Simulation summary

hybrid DFT (HSE06) run on β-Ga₂O₃ in C2/m, Ca on the Ga site adjacent to Mg on the Ga site, ground-state structure at each charge state q (remark: the pair may not be bound; not checked against measurements) finished: change in formation energy at a hydrostatic volume change of -1.5% (charge -2, Fermi level at the valence band top) = 284 meV, change in formation energy at a hydrostatic volume change of +1.5% (charge -2, Fermi level at the valence band top) = -286 meV, change in formation energy at -2% biaxial strain in the (001) plane (charge -2, Fermi level at the valence band top) = 574 meV, change in formation energy at +2% biaxial strain in the (001) plane (charge -2, Fermi level at the valence band top) = -832 meV, change in formation energy at -1% strain under uniaxial stress along [100] (charge -2, Fermi level at the valence band top) = 70 meV, change in formation energy at +1% strain under uniaxial stress along [100] (charge -2, Fermi level at the valence band top) = -76 meV
hybrid DFT (HSE06) run on monoclinic HfO₂ in P2₁/c, Sr on the Hf site adjacent to Ti on the Hf site, ground-state structure at each charge state q (remark: not checked against measurements) finished: change in formation energy at a hydrostatic volume change of -1.5% (charge -2, Fermi level at the valence band top) = 233 meV, change in formation energy at a hydrostatic volume change of +1.5% (charge -2, Fermi level at the valence band top) = -213 meV, change in formation energy at -2% biaxial strain in the (001) plane (charge -2, Fermi level at the valence band top) = 393 meV, change in formation energy at +2% biaxial strain in the (001) plane (charge -2, Fermi level at the valence band top) = -355 meV, change in formation energy at -1% strain under uniaxial stress along [100] (charge -2, Fermi level at the valence band top) = 137 meV, change in formation energy at +1% strain under uniaxial stress along [100] (charge -2, Fermi level at the valence band top) = -141 meV